Computed values

compound & space group & case & theory & remark & E$_{form}$ [eV] \\
\hline
Nb3Mo13 & Pm-3m & neutral Mo vacancy (site 1 of 4), 32-atom cell, Mo-rich & DFT (PBEsol) & doubtful & 3.95 \\
tetragonal MgZr$_{4}$N$_{5}$ & I4/m & V$_\text{N}^{0}$ center (next to 2 Mg and 4 Zr), 30-atom cell, from the pure elements & MS0 & doubtful: it includes the strain energy of another functional's geometry & 3.73 \\
rhombohedral Hg$_{2}$Zn$_{3}$S$_{3}$Se$_{2}$ & R3m & V$_\text{Zn}^{0}$ center (site 1 of 3), 40-atom cell, from the pure elements & hybrid DFT (HSE06) & doubtful: it includes the strain energy of another functional's geometry & 3.47 \\
orthorhombic SrCuMnSe$_{3}$ & Cmcm & Se$_\text{i}^{0}$ center, 36-atom cell, from the pure elements & r²SCAN+rVV10 & doubtful: it includes the strain energy of another functional's geometry & 1.22 \\